With r2SCAN, we obtain for W on Ge's site in zinc-blende GeSi [F-43m] (ordered model, charge -2) a diagonal element of the isotropic on-site force-constant matrix of W of 21.6 eV/Å².